Calculated properties

formula, symmetry, case, functional, remark, result
ZnAlSbTe, #160, -, r2SCAN+rVV10 and r2SCAN, -, max. longitudinal piezo coefficient e 0.13 C/m2; largest longitudinal piezoelectric modulus d 1.6 pC/N; maximum shear piezoelectric coefficient d 2.6 pC/N; abs(dh) 1.1 pC/N; maximum longitudinal piezoelectric voltage coefficient 16.1 mV m/N; max. coupling kt² 0.2 %
LuBiO2, #166, at T = 300 K, r2SCAN meta-GGA, -, median mean free path of heat-carrying phonons 16 nm; median heat-carrier speed 2.2 km/s; median relaxation time τ of the heat carriers 8.1 ps
Cs2NaMn(CN)6, #14, -, r2SCAN meta-GGA, -, one-dimensional rms displacement of Cs atoms at 298 K 0.206 Å; one-dimensional rms displacement of Na atoms at 298 K 0.155 Å; one-dimensional rms displacement of Mn atoms at 298 K 0.140 Å; one-dimensional rms displacement of C atoms at 298 K 0.165 Å; one-dimensional rms displacement of N atoms at 298 K 0.211 Å
Hg3AsSe4I, #186, -, r2SCAN and r2SCAN+rVV10, -, highest longitudinal-optic (LO) polar mode frequency 273 cm-1
BaGa2SiS6, #1, negative charge carriers (e⁻), r2SCAN+SOC, -, peak τ-scaled power factor σS²/τ at room temperature under the constraint abs(S) ≥ 100 μV K⁻¹ 3.5 ×10¹⁰ W/(m K² s); peak τ-scaled power factor σS²/τ at 600 K under the constraint abs(S) ≥ 100 μV K⁻¹ 19 ×10¹⁰ W/(m K² s)
6R-lead iodide, -, holes, HSE06+SOC, -, max. power factor/τ (T = 300 K) 24 ×10¹⁰ W/(m K² s); max. power factor/τ (T = 600 K) 50 ×10¹⁰ W/(m K² s); max. power factor/τ (T = 900 K) 66 ×10¹⁰ W/(m K² s)
CaSnSeS, #25, holes, r2SCAN+SOC, "The undoped crystal's own electrons and holes change the coefficient by 10 μV/K or more up to 10¹⁸ per cm³ at 300 K, up to 10¹⁹ at 600 K and up to 10¹⁹ at 900 K, and the second set's often at heavier doping and lower temperature too. Those values hang on the gap, and on giving electrons and holes the same relaxation time. r2SCAN usually makes a gap too narrow. HSE06 gives these bands a gap of 0.13 eV", max. power factor/τ (T = 300 K) 3.6 ×10¹⁰ W/(m K² s); max. power factor/τ (T = 600 K) 17 ×10¹⁰ W/(m K² s); max. power factor/τ (T = 900 K) 39 ×10¹⁰ W/(m K² s)
Mg2TiSnO6, #146, -, r2SCAN meta-GGA, -, largest component of the Pockels tensor 9.28 pm/V; (n³r)_max 80.8 pm/V; maximum electro-optic figure of merit n³r/ε (ε along the field) 4.36 pm/V
zinc hydrazinecarboxylate, #7, negative charge carriers (e⁻), r2SCAN+SOC, -, "Seebeck coefficient (1e+18 cm⁻³ doping, 300 K) -596 uV/K; Seebeck coefficient (1e+19 cm⁻³ doping, 300 K) -398 uV/K; Seebeck coefficient (1e+20 cm⁻³ doping, 300 K) -206 uV/K; Seebeck coefficient (1e+21 cm⁻³ doping, 300 K) -57 uV/K"
BaPdSn3, I4mm, -, PBEsol+SOC, -, superconducting Tc (mu* = 0.10) 0.13 K; superconducting Tc (mu* = 0.16) 0.00 K
BeSnAsP, #24, -, r2SCAN meta-GGA, signs depend on the cell's orientation, second-order non-linear optical coefficient d14 -37.1 pm/V
YAlSi, #63, holes, r2SCAN+SOC, "The undoped crystal's own electrons and holes change the coefficient by 10 μV/K or more up to 10²¹ per cm³ at 300 K, up to 10²¹ at 600 K and up to 10²¹ at 900 K, and the second set's often at heavier doping and lower temperature too. Those values hang on the overlap, and on giving electrons and holes the same relaxation time. r2SCAN can close a real gap", "Seebeck coefficient (1e+18 cm⁻³ doping, 300 K) 4 uV/K; Seebeck coefficient (1e+19 cm⁻³ doping, 300 K) 4 uV/K; Seebeck coefficient (1e+20 cm⁻³ doping, 300 K) 4 uV/K; Seebeck coefficient (1e+21 cm⁻³ doping, 300 K) 3 uV/K"
W2MoSe2S4, #156, -, r2SCAN and r2SCAN+rVV10, signs depend on the cell's orientation, Pockels tensor component r33 (electronic part) 0.69 pm/V; Pockels tensor component r51 (electronic part) -0.12 pm/V; Pockels tensor component r13 (electronic part) -0.05 pm/V; Pockels tensor component r22 (electronic part) -0.06 pm/V
La3ONSe2, #12, -, r2SCAN meta-GGA, -, average second-order on-site IFC of La atoms 159 N/m; average second-order on-site IFC of O atoms 108 N/m; average second-order on-site IFC of N atoms 150 N/m; average second-order on-site IFC of Se atoms 77 N/m
Ag3SbSe4, #121, -, r2SCAN+rVV10, -, pressure coefficient dω/dp of the highest optical phonon 4.7 cm-1/GPa; Grüneisen constant of the highest-frequency vibration 1.07; smallest Gruneisen parameter of phonon modes at 50 cm-1 and above -0.2; B0 52 GPa
TmBi2O4I, #123, at T = 300 K, r2SCAN meta-GGA, -, intragrain lattice thermal conductivity along a for a grain size of 100 nm 5.5 W/mK; phonon thermal conductivity in the b direction inside one 100 nm grain 5.5 W/mK; intragranular κ_lat along the c axis (grain size 100 nm) 0.80 W/mK